Simulation summary

Nb₂WMo₉ (No. 71) by r2SCAN -> density 10.66 g/cm³, mean distance to the nearest neighbour 2.731 Å, lattice constant a 4.487 Å, lattice constant b 8.985 Å, lattice constant c 9.525 Å, mean distance from Nb to its 8 nearest neighbours 2.763 Å
cinnabar (mercuric sulfide) by revPBE0 -> calculated smallest direct gap 3.061 eV; vs expt.: band gap = 2.0 eV (α (cinnabar, hexagonal))
Ca₄Mg₂BiAsSb₂ (No. 6) by HSE06 -> calculated smallest direct gap 1.180 eV, hole mass (harmonic mean over directions) 0.253 m_e, shear modulus (Hill average) 23.82 GPa, Young's modulus (Hill average) 59.35 GPa, Poisson's ratio (Hill average) 0.246, longitudinal speed of sound in a polycrystal 4.091 km/s
CdO (Fm-3m), -0.8% uniaxial strain along [001] by r2SCAN+D3(BJ) -> energy relative to the unstrained cell 0.417 meV/atom, uniaxial stress, positive in tension -1.303 GPa
LiSbS (No. 11) by r2SCAN -> formation energy -0.9 eV per atom
K2InCl5 (C2), on the lattice of K2InBr5 by HSE06 (remark: without LO-TO splitting) -> highest zone-center phonon 288 cm⁻¹
LuTi2Ga4 (I4/mmm) by r2SCAN+SOC -> calculated band gap 0.0 eV
CdAl₂Te₄ (No. 111) by PBEsol -> elastic Debye temperature 189.4 K
PtPdSi4 (P4/mmm), at 5 GPa by MACE-MPA-0 (machine-learned potential) -> lowest optical phonon at the zone centre (negative if imaginary) 17.25 cm⁻¹
HfCoGe₂ (No. 129) by PET-OMat-S (machine-learned potential) -> volume 16 Å³ per atom
K₂NaAu₃C₆ (No. 12) by r2SCAN -> electron effective mass 0.37 electron masses
LaPbSbO₆ (No. 149), at 5 GPa by GW (G0W0 from HSE06) -> calculated band gap 4.5 eV